Simulation summary

A defect pair of scandium substituting for gallium and a vacant gallium site in hexagonal gallium(III) nitride (charge -1, spin 1, about Cs symmetry, nucleus: Ga with 4 N at 1.85 to 1.98 Å, 3.31 Å from the atom with the most spin, mean of 2 alike) was studied in HSE06 (remark: the isotropic part lacks core polarization), where its principal ⁶⁹Ga hyperfine value (smallest in size) equals -5.38 MHz, its principal ⁶⁹Ga hyperfine value (middle in size) equals -5.50 MHz and its principal ⁶⁹Ga hyperfine value (largest in size) equals -6.09 MHz.

Mg on Ga's site next to N on O's site in β-Ga2O3 (C2/m) (charge +3, spin 1/2, on the O site with 3 Ga at a mean 1.91 Å and the Ga site with 6 O at a mean 2.00 Å, about C1 symmetry, nucleus: Ga with 3 O at 1.78 to 1.81 Å and 1 N at 2.17 Å, 2.17 Å from the atom with the most spin) was studied in HSE06 (remark: the isotropic part lacks core polarization), where its principal ⁶⁹Ga hyperfine value (smallest in size) equals -22.3 MHz, its principal ⁶⁹Ga hyperfine value (middle in size) equals -31.3 MHz and its principal ⁶⁹Ga hyperfine value (largest in size) equals -34.3 MHz.